First-principles data

At the HSE06 level, the ordered Cd0.8Zn0.2Te (100) surface [I-4, No. 82] (5.1 Å film) shows a computed bandgap of 2.34 eV. In experiments on Cd0.8Zn0.2Te (alloy, F-43m), the optical gap is 1.57 eV (300 K, transmission cut-on energy, optical transmission).
According to MS-B86bl, the (10-10) surface of Ag2CrO2 [P-3m1] (10.1 Å film) has a computed bandgap of 0.00 eV.
According to PBEsol+DMFT, the V4ZnC2S (11-20) surface [P-6m2, No. 187] (4.5 Å film) has a computed bandgap of 0.00 eV.
According to HSE12s+SOC, the (100) surface of Pt3Au2Cu4 [C2/m] (8.0 Å film) has a computed bandgap of 0.00 eV.
According to r2SCAN+rVV10, the KHBr2 (11-20) surface [P63/mmc, No. 194] (5.1 Å film) has a computed bandgap of 5.45 eV.
At the PBEsol level, the CaZnSbH (11-20) surface [R-3m, No. 166] (4.3 Å film) shows a computed bandgap of 1.61 eV.
According to HISS, the V5Ru2 (100) surface [C2/m, No. 12] (13.9 Å film) has a computed bandgap of 0.00 eV.
At the HSE03 level, CaPdAs2 [Cmcm] shows a computed bandgap of 0.00 eV.
According to PBEsol, the niobium gallium carbide (11-20) surface [R-3m, No. 166] (9.4 Å film) has a computed bandgap of 0.00 eV.
At the HSE06 level, the (100) surface of Ni5Al3 [Pbam] (12.4 Å film) shows a computed bandgap of 0.00 eV.
According to r2SCAN, HfZrNbS6 [P312, No. 149] has a computed bandgap of 0.00 eV.
According to r2SCAN+SOC, the Ga3B2P3Sb2 (11-20) surface [R3m, No. 160] (3.8 Å film) has a computed bandgap of 1.42 eV.
According to HSE06, K2CdSiTe4 [I-42m, No. 121] has a computed bandgap of 1.92 eV.
According to PBEsol+D3(BJ), In10AlGaP12 [Cm, No. 8] has a computed bandgap of 0.69 eV.
At the HSEsol level, MgGeF4 [P1, No. 1] shows a computed bandgap of 5.75 eV.
According to GW (G0W0 from r2SCAN), the ordered Mg2Si0.25Sn0.75 (111) surface [Pm-3m, No. 221] (3.8 Å film) has a computed bandgap of 1.22 eV.
At the HSE06 level, Zn4Ga6Al5In [C2/m, No. 12] shows a computed bandgap of 0.00 eV.
According to PBEsol, CdLaPd [P-62m, No. 189] has a computed bandgap of 0.00 eV.
According to r2SCAN+D3(BJ), PtInF6 [C2/m, No. 12] (remark: doubtful: a missing or small moment may come from starting with too little spin, or none) has a computed bandgap of 0.00 eV.
According to revTPSS, ordered Pt3Ga0.5Al0.5 [P4/mmm, No. 123] has a computed bandgap of 0.00 eV.
At the HISS level, a (11-20) film of TiV2C2 (about 7 Å thick (on the ordered crystal's own axes)) shows a computed bandgap of 0.00 eV.
At the HSE12s level, KCuSe [P63/mmc, No. 194] shows a computed bandgap of 1.49 eV.
According to PBEsol, the Ca2IrPdZn (100) surface [Imm2, No. 44] (8.3 Å film) has a computed bandgap of 0.00 eV.
At the HSE06+D3 level, a sheet of Zr3S2Se3Te [Cm] (2 layers) shows a computed bandgap of 0.56 eV.